Simulation summary

CoC4N2H4Cl2, two-dimensional structure by r2SCAN => conduction band minimum below the vacuum level 4.17 eV
Na2TiF6 in P-31m, neutral Ti on the Na site, supercell size: 27 atoms, reference: pure elements by PBEsol => ΔEf 1.49 eV